| crystal | symmetry | functional | formation energy [eV/atom] |
|---|---|---|---|
| BiWO<sub>4</sub> | Cmcm | r2SCAN meta-GGA | -1.91 |